amorphous indium gallium oxide with an atomic In:Ga ratio of 2:1, Ga atom (bonded to 6 O; 3.55 Å from the defect) at an O vacancy (charge +2; the missing O was bonded to 2 In and 1 Ga; nearest metals In at 2.2 Å, In at 2.2 Å, Ga at 2.9 Å, In at 3.1 Å and Ga at 3.2 Å)
functional: LAK on r2SCAN geometries
remark: such values missed their lab check; a learned potential made the glass
C_Q(⁷¹Ga): 18.7 MHz